At the SOGGA11 level, Hg<sub>2</sub>Ge<sub>2</sub>PAs<sub>3</sub> in C2, monoclinic shows a formation energy of 0.1 eV atom⁻¹.
According to BEEF-vdW, MoWCoNi4Cu in I4mm (remark: doubtful: it includes the strain energy of another functional's geometry) has a formation energy of 0.2 eV atom⁻¹.